First-principles data

r²SCAN+rVV10 predicts that monoclinic NbAsO4 (P2_1/c) (non-spin-polarized) has a calculated Eg^dir of 2.55 eV. r²SCAN+U predicts that a (25-1)-oriented monoclinic La5Cr5O14 surface (C2/c) (remark: may be polar) has a surface formation energy of 1.46 J m-2. Experimentally, Ru2Si (orthorhombic, Pnma) has a density of 9.75 g/cm³. r²SCAN gives orthorhombic Ru2Si (Pnma) (non-spin-polarized) a ρ_calc of 9.81 g/cm3, an atomization energy per atom of 6.15 eV/atom and a N(EF) of 0.726 per eV per atom. r²SCAN gives VWN3 (Pca21) a V/N of 10.2 Å³ per atom. r²SCAN+D4 gives trigonal Zn2GaSbSe2 (P-3m1) a ρ_calc of 5.27 g/cm3, a formation energy with respect to competing phases of 219 meV/atom and a N(EF) of 0.25 per eV per atom. r²SCAN+rVV10 predicts that trigonal Sc3AsO6 (P-3m1) has a V/N of 12.4 Å³ per atom. r²SCAN predicts that the (0001) surface of Mn3PtGa2 (P-6m2) has a surface formation energy of 1.21 J m-2. r²SCAN+rVV10 predicts that tetragonal NiVTeS3 (P4mm) has a ρ_calc of 5.09 g/cm3, a formation energy with respect to competing phases of 316 meV/atom, an atomization energy per atom of 4.01 eV/atom and a N(EF) of 0.32 per eV per atom. r²SCAN predicts that monoclinic Sr3Nb2As4 (P2_1/c) has a ρ_calc of 5.11 g/cm3, a formation energy with respect to competing phases of 60 meV/atom and an atomization energy per atom of 4.35 eV/atom. r²SCAN predicts that cubic Cu3InO6 (Ia-3) has an enthalpy of formation of -0.78 eV/atom. r²SCAN+rVV10 predicts that monoclinic CuNi4Se5 (P2_1/m) has a V/N of 16.6 Å³ per atom. r²SCAN+U gives hexagonal BiMg2Fe3O9 (P6_322) (remark: the magnetic order is undecided) a largest atomic magnetic moment of 3.79 Bohr magnetons, a μ0M of 0.00 T and an energy by which FM order is favored over the best competing order of -216 meV per magnetic atom. r²SCAN predicts that hexagonal Co2HfGe (P6_3/mmc) has a largest atomic magnetic moment of 1.21 Bohr magnetons, a μ0M of 0.00 T, a magnitude of the spin polarization at the Fermi level of 0.00 % and an energy by which FM order is favored over the best competing order of -44 meV per magnetic atom. In the lab, GaTe (monoclinic, C2/m) shows a density of 5.44 g/cm³. r²SCAN+rVV10 predicts that h-GaTe (non-spin-polarized) has a ρ_calc of 5.38 g/cm3 and an atomization energy per atom of 3.18 eV/atom. r²SCAN+rVV10 predicts that a (103)-oriented tetragonal ZnSn2Sb2 surface (I4_1/amd) has an electron work function of 4.48 eV. r²SCAN+U predicts that tetragonal CuB2O4 (P4_2/mcm) has a largest atomic magnetic moment of 0.68 Bohr magnetons, a μ0M of 0.00 T and an energy by which FM order is favored over the best competing order of -21.2 meV per magnetic atom. r²SCAN+U predicts that monoclinic Sr2YCoO5 (Cc) has a calculated energy gap of 2.65 eV. r²SCAN+U predicts that Sr6ZrTi3Tc2O18 (P21/c) has an enthalpy of formation of -3.17 eV/atom. r²SCAN gives rhombohedral HfMn3Co3Ni (R-3m) an enthalpy of formation of -0.28 eV/atom. r²SCAN gives triclinic ordered Fe2AlGe0.5Si0.5 (P1) an enthalpy of formation of -0.14 eV/atom. r²SCAN+rVV10 gives Sn2Sb2Te5 (C2/m) a bulk modulus of 37 GPa. r²SCAN predicts that trigonal MnCo3Ni4Ge4 (P-3m1) has a V/N of 11.9 Å³ per atom. r²SCAN+DMFT at 600 K with a fixed double counting, paramagnetic gives trigonal ZrTi3C2 (P-3m1) a DMFT gap in the paramagnetic phase of 0.0 eV, a mass renormalisation factor within DMFT of 1.10, a γ per formula unit (DMFT) of 9.0 mJ/(mol K²), a largest DMFT instantaneous on-site magnetic moment (z component) of 1.53 Bohr magnetons and a max. long-lived local moment mz (DMFT, PM phase) of 0.09 Bohr magnetons. PBEsol+DMFT at 600 K, paramagnetic gives distorted infinite-layer CaFeO2 a largest DMFT instantaneous on-site magnetic moment (z component) of 3.84 Bohr magnetons, a max. long-lived local moment mz (DMFT, PM phase) of 3.80 Bohr magnetons and a calculated energy gap of the paramagnetic state from dynamical mean-field theory of 2.1 eV. r²SCAN+rVV10 gives monoclinic Ge2WSe7 (Pc) an enthalpy of formation of -0.32 eV/atom. r²SCAN+rVV10 gives the (031) surface of CdTe (Pnma) a surface formation energy of 0.32 J m-2. r²SCAN+rVV10 predicts that monoclinic KBi2 (C2/m) has a rigidity modulus of 10 GPa and a modulus of elasticity of 25 GPa. DFT-LDA gives Ni4Pd5Cu (P4/mmm) a V/N of 12.3 Å³ per atom. r²SCAN gives triclinic Pd13Te2 (P-1) a V/N of 15.8 Å³ per atom. r²SCAN+U+rVV10 predicts that triclinic YCoTiI7 (P-1) has a calculated energy gap of 0.88 eV. r²SCAN+rVV10 gives rhombohedral Li(CF4)3(PF6) (R3) a ρ_calc of 2.38 g/cm3 and an atomization energy per atom of 4.24 eV/atom. r²SCAN+U predicts that trigonal Fe6InRh5O18 (P-31m) has a bulk modulus of 209 GPa.